DFT results

| compound | space group | system | measured | functional | remark | result |
|---|---|---|---|---|---|---|
| Nb2Pd2GeSi | Pmc21 | - | - | HSEsol | - | computed band gap 0.00 eV |
| orthorhombic Cu₂TiSeTe₂ | Cmc2₁ | - | - | SevenNet-0 (machine-learned potential) | - | incompressibility 48 GPa |
| TaIr3 | R-3m | - | - | MACE-MPA-0 (machine-learned potential) | - | minimum optical phonon frequency ω_min at the Γ point (imaginary modes negative) 88.25 1/cm |
| trigonal Mn₆Al₂O | P-3m1 | - | - | MACE-MPA-0 (machine-learned potential) | - | minimum optical phonon frequency ω_min at the Γ point (imaginary modes negative) 68.17 1/cm |
| monoclinic Pd₆Au₅Ag | P2/m | - | - | r2SCAN meta-GGA | - | G_Hill 43.28 GPa; E_Hill 119.4 GPa; isotropic Poisson ratio (VRH) 0.379; longitudinal wave velocity of the polycrystalline aggregate 3.866 km/s; polycrystalline transverse sound velocity 1.707 km/s; θ_D^el 227.1 K |
| Sn2GeSeTe2 | P3m1 | -2% biaxial strain in the (0001) plane | - | r2SCAN meta-GGA | - | volume per atom 29.3 A^3/atom |
| FeGa2 | Fddd | - | - | r2SCAN meta-GGA | - | direction-averaged hole mass m_h (harmonic mean) 0.240 mₑ |
| Mn2SiGe | P21 | - | - | HSE06 hybrid DFT | doubtful: it includes the strain energy of another functional's geometry | E_form 0.23 eV/atom |
| tetragonal ordered LaNi₂Ga₀.₅Al₁.₅ | P-4m2 | at the lattice parameters of La₂Pt₄GaAl₃ | - | HSE06 hybrid DFT | - | computed band gap 0.00 eV |
| orthorhombic Cr₂Pt₂AgAu₃ | Fmmm | - | - | DFT-LDA | doubtful: it includes the strain energy of another functional's geometry | E_form 0.13 eV/atom |
| tetragonal Fe₆In₂N | P4/mmm | - | - | HLE17 | - | density of states N(E) averaged over approximately E_F ± 0.2 eV 0.646 states/eV per atom; degree of spin polarisation around E_F -64.79 %; highest spin moment of any atom 2.672 μB |
| tetragonal Mo₆InSi | P4/mmm | - | - | GGA-PBEsol | - | incompressibility 236 GPa |
| C20H16Br2 | P-1 | at 3 GPa | - | HSE06+D3 | - | effective mass of electrons 1.31 mₑ |
| D019 Ti₃Al | - | +1.2% (10-10) biaxial strain | unstrained Ti3Al (P63/mmc): band gap 0 eV (metallic, no gap) | HISS | - | computed band gap 0.00 eV |
| hexagonal CsScS₂ | P6₃/mmc | - | - | r²SCAN+SOC | - | volume per atom 25.9 A^3/atom |
| tetragonal Sr₂Ir | I4/mcm | - | - | DFT-LDA | - | volume per atom 27.5 A^3/atom |